Calculated properties

platinum diarsenide (PtAs2) (Pnnm, #58) by r2SCAN => colour CIELAB (L*) 77, colour CIELAB (a*) 1, colour CIELAB (b*) -1, colour CIELAB (C*) 1
Ti4Ge3Si (P21/m) by r2SCAN => colour CIELAB (L*) 75, colour CIELAB (a*) 0.00, colour CIELAB (b*) 7, colour CIELAB (C*) 7
Al2ZnMo (I4/mmm, #139) by r2SCAN => colour CIELAB (L*) 77, colour CIELAB (a*) -2, colour CIELAB (b*) -4, colour CIELAB (C*) 4
Mn2UGe2 (I4/mmm, #139) by r2SCAN => colour CIELAB (L*) 74, colour CIELAB (a*) 0.00, colour CIELAB (b*) 3, colour CIELAB (C*) 3
GaCu5Sc6 (Cmmm, #65) by r2SCAN => colour CIELAB (L*) 68, colour CIELAB (a*) 4, colour CIELAB (b*) 4, colour CIELAB (C*) 6
AgIr2Y5 (I4/mcm, #140) by r2SCAN => colour CIELAB (L*) 79, colour CIELAB (a*) 2, colour CIELAB (b*) 3, colour CIELAB (C*) 4
Sc4CBr4Cl (C2/m) by r²SCAN+rVV10 => colour CIELAB (L*) 57, colour CIELAB (a*) 5, colour CIELAB (b*) 20, colour CIELAB (C*) 20
Nb5Co (Cmmm) by r2SCAN => colour CIELAB (L*) 83, colour CIELAB (a*) 0.00, colour CIELAB (b*) 4, colour CIELAB (C*) 4
platinum digermanide (PtGe2) (Pnnm, #58) by r2SCAN => colour CIELAB (L*) 72, colour CIELAB (a*) 0.00, colour CIELAB (b*) -6, colour CIELAB (C*) 6
Al12Rh4Eu3 (P63/mmc, #194) by r2SCAN => colour CIELAB (L*) 74, colour CIELAB (a*) 0.00, colour CIELAB (b*) -4, colour CIELAB (C*) 4
AlNiY (Pnma, #62) by r2SCAN => colour CIELAB (L*) 80, colour CIELAB (a*) 0.00, colour CIELAB (b*) 3, colour CIELAB (C*) 3
Ti4Mg2CN (P-3m1, #164) by r2SCAN => colour CIELAB (L*) 73, colour CIELAB (a*) 1, colour CIELAB (b*) 4, colour CIELAB (C*) 4
Y6NS5 (C2/m, #12) by r2SCAN => colour CIELAB (L*) 80, colour CIELAB (a*) 1, colour CIELAB (b*) 44, colour CIELAB (C*) 44
BiSn3Sc2 (I41/amd, #141) by r2SCAN => colour CIELAB (L*) 80, colour CIELAB (a*) 4, colour CIELAB (b*) 0.00, colour CIELAB (C*) 4
Ba2Ga2Ge2As (C2/m) by r2SCAN => colour CIELAB (L*) 75, colour CIELAB (a*) -2, colour CIELAB (b*) 2, colour CIELAB (C*) 3
InLa2CaN (P4/mmm, #123) by r²SCAN+rVV10 => colour CIELAB (L*) 74, colour CIELAB (a*) 0.00, colour CIELAB (b*) 3, colour CIELAB (C*) 3
PtRhLaP (P4/nmm, #129) by r2SCAN => colour CIELAB (L*) 69, colour CIELAB (a*) -1, colour CIELAB (b*) -3, colour CIELAB (C*) 3
BiMgSc2 (P4/mmm, #123) by r2SCAN => colour CIELAB (L*) 78, colour CIELAB (a*) 0.00, colour CIELAB (b*) 2, colour CIELAB (C*) 2
Ca2YPt (Amm2) by r2SCAN => colour CIELAB (L*) 82, colour CIELAB (a*) 1, colour CIELAB (b*) 11, colour CIELAB (C*) 11
Nb5Rh4Cu (P4/mmm) by r2SCAN => colour CIELAB (L*) 83, colour CIELAB (a*) -2, colour CIELAB (b*) 3, colour CIELAB (C*) 3
SnPt2Sb (P-6m2, #187) by r2SCAN => colour CIELAB (L*) 82, colour CIELAB (a*) -3, colour CIELAB (b*) 1, colour CIELAB (C*) 3
ZnNi2Sc (I4/mmm, #139) by r2SCAN => colour CIELAB (L*) 75, colour CIELAB (a*) 4, colour CIELAB (b*) -1, colour CIELAB (C*) 4
Co3MgP2 (C2/m, #12) by r2SCAN => colour CIELAB (L*) 76, colour CIELAB (a*) 2, colour CIELAB (b*) 3, colour CIELAB (C*) 3
AgCu2YP2 (P-3m1, #164) by r2SCAN => colour CIELAB (L*) 72, colour CIELAB (a*) 5, colour CIELAB (b*) 4, colour CIELAB (C*) 6